gas-phase dissociation GeMe3(NC4H8) → GeMe3 + NC4H8, ligand: pyrrolidino by ωB97M-V//ωB97X-D3(BJ) (remark: not checked against measurements) -> bond dissociation energy D_0 3.22 eV
gas-phase dissociation BCl2(NMe3) → BCl2 + NMe3 by B2GP-PLYP-D3(BJ)//ωB97X-D3(BJ) (remark: not checked against measurements) -> bond dissociation energy D_0 1.45 eV
the gas-phase dissociation Hf(NH3) → Hf + NH3 by r2SCAN-D4//ωB97X-D3(BJ) (remark: not checked against measurements; an atom's spin-orbit lowering may be too small) -> bond dissociation energy D_0 0.71 eV
loss of CF$_{3}$ from B(CF$_{3}$)$_{3}$ to give B(CF$_{3}$)$_{2}$ in the gas phase by ωB97M-V//ωB97X-D3(BJ) (remark: not checked against measurements) -> bond dissociation energy D_0 4.44 eV
reaction MoClBr(g) → MoBr(g) + Cl(g) by r2SCAN-D4//ωB97X-D3(BJ) (remark: not checked against measurements) -> bond dissociation energy D_0 3.94 eV
gas-phase dissociation GaMe2Ph → GaMe2 + Ph by B2GP-PLYP-D3(BJ)//ωB97X-D3(BJ) (remark: not checked against measurements) -> bond dissociation energy D_0 3.82 eV
reaction TaH$_{2}$F$_{3}$(g) → TaHF$_{3}$(g) + H(g) by PBE0-D3(BJ)//ωB97X-D3(BJ) (remark: not checked against measurements) -> bond dissociation energy D_0 2.73 eV
gas-phase dissociation Nb(O)Me → NbMe + O by B2GP-PLYP-D3(BJ)//ωB97X-D3(BJ) (remark: not checked against measurements) -> bond dissociation energy D_0 7.81 eV
loss of NH$_{2}$ from TaO(NH$_{2}$)$_{3}$ to give TaO(NH$_{2}$)$_{2}$ in the gas phase by PBE0-D3(BJ)//ωB97X-D3(BJ) (remark: not checked against measurements) -> bond dissociation energy D_0 4.36 eV
gas-phase dissociation Ni(vtms)(CO)2 → Ni(vtms)(CO) + CO, vtms: vinyltrimethylsilane by PBE0-D3(BJ)//ωB97X-D3(BJ) (remark: not checked against measurements) -> bond dissociation energy D_0 1.63 eV
reaction SnOBr$_{2}$(g) → SnOBr(g) + Br(g) by ωB97M-V//ωB97X-D3(BJ) (remark: not checked against measurements) -> bond dissociation energy D_0 2.17 eV
gas-phase dissociation MnMe(CO)4 → MnMe(CO)3 + CO by r2SCAN-D4//ωB97X-D3(BJ) (remark: not checked against measurements; a ground state's spin is unsure) -> bond dissociation energy D_0 1.59 eV
reaction WOBr$_{2}$(g) → WOBr(g) + Br(g) by CCSD(T)//ωB97X-D3(BJ) (remark: not checked against measurements; some of this molecule's thresholds have a large triples correction; a ground state's spin is unsure) -> bond dissociation energy D_0 3.97 eV
gas-phase dissociation SiH2(NEtMe) → SiH2 + NEtMe by ωB97M-V//ωB97X-D3(BJ) (remark: not checked against measurements) -> bond dissociation energy D_0 2.82 eV
the gas-phase dissociation SnCl3(OtBu) → SnCl3 + OtBu by r2SCAN-D4//ωB97X-D3(BJ) (remark: not checked against measurements) -> bond dissociation energy D_0 2.94 eV
gas-phase dissociation HfH(vinyl)3 → Hf(vinyl)3 + H by PBE0-D3(BJ)//ωB97X-D3(BJ) (remark: not checked against measurements) -> bond dissociation energy D_0 3.22 eV
reaction COF$_{2}$(g) → FCO(g) + F(g) by ωB97M-V//ωB97X-D3(BJ) (remark: not checked against measurements) -> bond dissociation energy D_0 5.25 eV
the gas-phase dissociation ZnEt(NEt2) → Zn(NEt2) + C2H5 by B2GP-PLYP-D3(BJ)//ωB97X-D3(BJ) (remark: not checked against measurements) -> bond dissociation energy D_0 2.96 eV
reaction IrClBr$_{3}$(g) → IrClBr$_{2}$(g) + Br(g) by CCSD(T)//ωB97X-D3(BJ) (remark: not checked against measurements; a ground state's spin is unsure) -> bond dissociation energy D_0 1.72 eV
the gas-phase dissociation AlH(OH2) → AlH + H2O by PBE0-D3(BJ)//ωB97X-D3(BJ) (remark: not checked against measurements; a structure keeps a stray imaginary mode) -> bond dissociation energy D_0 0.40 eV
gas-phase dissociation Ir(Me-amd)(C2H4) → Ir(C2H4) + Me-amd, Me-amd: N,N'-dimethylacetamidinato by B2GP-PLYP-D3(BJ)//ωB97X-D3(BJ) (remark: not checked against measurements) -> bond dissociation energy D_0 3.82 eV
gas-phase dissociation ZnEt(OtBu) → Zn(OtBu) + C2H5 by r2SCAN-D4//ωB97X-D3(BJ) (remark: not checked against measurements) -> bond dissociation energy D_0 2.72 eV
reaction CF$_{3}$CHFCHF$_{2}$(g) → CHF$_{2}$CFCF$_{3}$(g) + H(g), parent molecule: 1,1,1,2,3,3-hexafluoropropane by r2SCAN-D4//ωB97X-D3(BJ) (remark: not checked against measurements) -> bond dissociation energy D_0 4.05 eV
the gas-phase dissociation Al(SH)3 → Al(SH)2 + SH by B2GP-PLYP-D3(BJ)//ωB97X-D3(BJ) (remark: not checked against measurements) -> bond dissociation energy D_0 3.90 eV
loss of NH$_{2}$ from InH(NH$_{2}$) to give InH in the gas phase by PBE0-D3(BJ)//ωB97X-D3(BJ) (remark: not checked against measurements) -> bond dissociation energy D_0 1.64 eV
the gas-phase dissociation Co(O)H2 → CoH2 + O by CCSD(T)//ωB97X-D3(BJ) (remark: not checked against measurements; some of this molecule's thresholds have a large triples correction; spin-contaminated; a species has a lower, rearranged form; the neutral has a lower form) -> bond dissociation energy D_0 3.34 eV
reaction FeOF(g) → FeO(g) + F(g) by B2GP-PLYP-D3(BJ)//ωB97X-D3(BJ) (remark: not checked against measurements; the double hybrid and the other functionals disagree; a ground state's spin is unsure) -> bond dissociation energy D_0 5.65 eV
loss of NH$_{3}$ from NiCl$_{2}$(NH$_{3}$) to give NiCl$_{2}$ in the gas phase by B2GP-PLYP-D3(BJ)//ωB97X-D3(BJ) (remark: not checked against measurements) -> bond dissociation energy D_0 1.24 eV
gas-phase dissociation SiH2MeCl → SiH2Cl + CH3 by ωB97M-V//ωB97X-D3(BJ) (remark: not checked against measurements) -> bond dissociation energy D_0 3.94 eV
gas-phase dissociation IrCp(CO)(NCMe) → Ir(CO)(NCMe) + Cp, NCMe: acetonitrile by r2SCAN-D4//ωB97X-D3(BJ) (remark: not checked against measurements) -> bond dissociation energy D_0 3.05 eV
loss of PH$_{3}$ from SnF$_{4}$(PH$_{3}$) to give SnF$_{4}$ in the gas phase by r2SCAN-D4//ωB97X-D3(BJ) (remark: not checked against measurements) -> bond dissociation energy D_0 0.63 eV
reaction Ir(OH)(g) → Ir(g) + OH(g) by CCSD(T)//ωB97X-D3(BJ) (remark: not checked against measurements) -> bond dissociation energy D_0 3.35 eV